| Formula | Space group | System | Theory | Quadrupole coupling constant e²qQ/h of ⁷⁵As [MHz] | EFG asymmetry parameter η | Local spin population from Voronoi analysis [electrons] | l = 0 projected spin population in the atom's PAW sphere [electrons] | Atomic p spin population ρp (PAW sphere) [electrons] | d contribution to the site's PAW-sphere spin magnetisation [electrons] |
|---|---|---|---|---|---|---|---|---|---|
| zinc-blende GaAs | F-43m | Ta on Ga's site, charge 0, spin 1, about Td symmetry, nucleus: As with 3 Ga at 2.46 Å and 1 Ta at 2.52 Å, 2.52 Å from the atom with the most spin, mean of 4 alike | HSE06 | -90.8 | 0.00 | 0.023 | -0.005 | -0.031 | 0.012 |